Calculations on O atom adsorbed on Rh(111) at an O precoverage of 10.2 nm⁻² (in-plane cell area 1.57 nm²) with optB88-vdW//rev-vdW-DF2 (remark: the same calculation in rev-vdW-DF2 missed its lab check on clean surfaces) yield a formation energy referenced to gas-phase H2O and H2 of 1.11 eV.